β-Si3N4 (space group P63/m), B on Si's site next to a vacancy of N, charge +2, on the N site with 3 Si at 1.73 Å
functional: DFT-r2SCAN
average Bader charge of 3 N atoms 1.9 Å from the defect center: -2.27 e
average Bader charge of 2 Si atoms 2.9 Å from the defect center: 3.08 e
average Bader charge of 3 N atoms 3.0 Å from the defect center: -2.30 e
net Bader charge of one silicon atom located 3.1 Å from the centre of the defect: 2.96 e
Si QTAIM charge (single atom, 3.2 Å from the defect centre, lower-valued of 2 site types there): 2.96 e
mean net Bader charge of 2 silicon atoms located 3.2 Å from the center of the defect (algebraically higher of 2 site types there): 3.08 e